Calculated properties

MgSnN2 (magnesium tin nitride) in I-42d (-2% uniaxial strain along [100]) was studied in PBEsol on HSE06 bands + spin-orbit coupling, where its directionally averaged electron mobility at 300 K equals 990.0 cm2/V·s, its electron mobility along the stress direction at 300 K equals 998.9 cm2/V·s and its μn (⊥ stress, avg., 300 K) equals 985.6 cm2/V·s.
Within PBEsol on HSE06 bands + spin-orbit coupling, CN in Pnnm (+1.6% biaxial strain in the (010) plane) is found to have a directionally averaged electron mobility at 300 K of 53.46 cm2/V·s, an average electron mobility in the strained plane at 300 K of 34.53 cm2/V·s, an out-of-plane electron mobility at 300 K under in-plane strain of 91.31 cm2/V·s, a 300 K hole mobility μp, avg. over crystal directions of 847.8 cm2/V·s, an average hole mobility in the strained plane at 300 K of 545.1 cm2/V·s and a hole mobility perpendicular to the strained plane at 300 K of 1453 cm2/V·s.
zinc-blende ZnS in F-43m (+0.5% biaxial strain in the (111) plane) was studied in PBEsol on HSE06 bands + spin-orbit coupling, where its directionally averaged electron mobility at 300 K equals 433.0 cm2/V·s, its average electron mobility in the strained plane at 300 K equals 436.0 cm2/V·s, its out-of-plane electron mobility at 300 K under in-plane strain equals 426.9 cm2/V·s, its 300 K hole mobility μp, avg. over crystal directions equals 47.46 cm2/V·s, its average hole mobility in the strained plane at 300 K equals 32.01 cm2/V·s and its hole mobility perpendicular to the strained plane at 300 K equals 78.38 cm2/V·s. As measured, unstrained ZnS (sphalerite, F-43m) has an electron mobility of 180 cm²/(V s) (298 K). As measured, unstrained ZnS (β, zincblende, F-43m) has a hole mobility of 10 cm²/(V s).
InAl2N3 in Imm2 was studied in PBEsol on HSE06 bands + spin-orbit coupling, where its directionally averaged electron mobility at 300 K equals 657.7 cm2/V·s, its average electron mobility in the strained plane at 300 K equals 663.5 cm2/V·s, its out-of-plane electron mobility at 300 K under in-plane strain equals 646.0 cm2/V·s, its 300 K hole mobility μp, avg. over crystal directions equals 23.66 cm2/V·s, its average hole mobility in the strained plane at 300 K equals 32.88 cm2/V·s and its hole mobility perpendicular to the strained plane at 300 K equals 5.202 cm2/V·s.